Crystal, Symmetry, Case, Method, Remark, Result
Ni2GeO4, Fd-3m, at 7.5 GPa, HSE06, -, onset of strong absorption (10 per μm) 5.340 eV; reflectance at 589 nm 9.977 %; refractive index at 589 nm 1.923; extinction coefficient at 589 nm 0.000; extinction coefficient at 193 nm 0.482
InNbP₂O₈, C2/m, -, HSE06, -, onset of strong absorption (10 per μm) 4.841 eV; reflectance at 589 nm 8.234 %; refractive index at 589 nm 1.805; extinction coefficient at 589 nm 0.000; refractive index at 193 nm 1.889; extinction coefficient at 193 nm 1.144
AuZnI₃, C2/m, on the lattice of InZnI3, GW (G₀W₀@r2SCAN), "doubtful: a control may not isolate what it is meant to, or may not be quite as described", onset of strong absorption (10 per μm) 4.179 eV; reflectance at 589 nm 12.56 %; refractive index at 589 nm 2.098; extinction coefficient at 589 nm 0.000; refractive index at 193 nm 2.592; extinction coefficient at 193 nm 1.165
Mg₃OSe₂, Immm, -, LDA, -, onset of strong absorption (10 per μm) 3.518 eV; reflectance at 589 nm 21.72 %; refractive index at 589 nm 2.744; extinction coefficient at 589 nm 0.059; refractive index at 193 nm 2.381; extinction coefficient at 193 nm 2.227
Ga5P2AsSb2, I-4m2, -, HSE06, -, onset of strong absorption (10 per μm) 2.267 eV; reflectance at 589 nm 35.37 %; refractive index at 589 nm 3.908; extinction coefficient at 589 nm 0.312; refractive index at 193 nm 1.389; extinction coefficient at 193 nm 2.777
Ag₄C₄N₄Te₃S, Pm, +1.5% biaxial strain in the (001) plane, PBEsol, -, onset of strong absorption (10 per μm) 2.644 eV; reflectance at 589 nm 19.86 %; refractive index at 589 nm 2.596; refractive index at 193 nm 1.695; extinction coefficient at 193 nm 1.059
ordered Sr₀.₅Ca₀.₅Te₂, P4/nbm, -, TASK, -, onset of strong absorption (10 per μm) 2.260 eV; reflectance at 589 nm 29.91 %; refractive index at 589 nm 3.407; extinction coefficient at 589 nm 0.146; refractive index at 193 nm 2.085; extinction coefficient at 193 nm 1.633
Ga₄AlP₂As₃, Imm2, -, HSE12s, -, onset of strong absorption (10 per μm) 2.882 eV; reflectance at 589 nm 29.66 %; refractive index at 589 nm 3.392; refractive index at 193 nm 1.881; extinction coefficient at 193 nm 2.881
Pb3CdSe4, Amm2, at 2 GPa, rev-vdW-DF2, -, onset of strong absorption (10 per μm) 1.372 eV; reflectance at 589 nm 51.42 %; refractive index at 589 nm 4.882; refractive index at 193 nm 1.010; extinction coefficient at 193 nm 1.778
SiAsS₃, C2/m, -, evGW0@r2SCAN, -, onset of strong absorption (10 per μm) 3.003 eV; reflectance at 589 nm 26.70 %; refractive index at 589 nm 3.139; extinction coefficient at 589 nm 0.000; refractive index at 193 nm 1.525; extinction coefficient at 193 nm 1.499
Pb3GeS2Se2, Cmmm, -, TASK, -, onset of strong absorption (10 per μm) 1.935 eV; reflectance at 589 nm 43.41 %; refractive index at 589 nm 4.742; extinction coefficient at 589 nm 0.742; refractive index at 193 nm 0.791; extinction coefficient at 193 nm 1.913
cobalt phosphosulphide, P2₁/c, -, HSE06, -, onset of strong absorption (10 per μm) 2.416 eV; reflectance at 589 nm 36.70 %; refractive index at 589 nm 4.067; extinction coefficient at 589 nm 0.168; refractive index at 193 nm 2.386; extinction coefficient at 193 nm 1.924
CdZnSnO₄, P2/m, -, PBEsol, -, onset of strong absorption (10 per μm) 2.666 eV; reflectance at 589 nm 17.71 %; refractive index at 589 nm 2.418; extinction coefficient at 589 nm 0.268; refractive index at 193 nm 2.219; extinction coefficient at 193 nm 0.898
Al8N2AsP3Sb2, C2, on the lattice of Ga8N2AsP3Sb2, r2SCAN, -, onset of strong absorption (10 per μm) 2.278 eV; reflectance at 589 nm 33.91 %; refractive index at 589 nm 3.785; extinction coefficient at 589 nm 0.098; refractive index at 193 nm 1.716; extinction coefficient at 193 nm 2.516
InGeP, P3m1, -, B1WC, -, onset of strong absorption (10 per μm) 2.219 eV; reflectance at 589 nm 35.91 %; refractive index at 589 nm 3.957; extinction coefficient at 589 nm 0.350; refractive index at 193 nm 1.461; extinction coefficient at 193 nm 2.772
InGaAl₄As₄P₂, Cm, on the lattice of InGaAl4Sb4P2, HSE06, -, onset of strong absorption (10 per μm) 2.446 eV; reflectance at 589 nm 31.52 %; refractive index at 589 nm 3.531; extinction coefficient at 589 nm 0.310; refractive index at 193 nm 1.357; extinction coefficient at 193 nm 2.548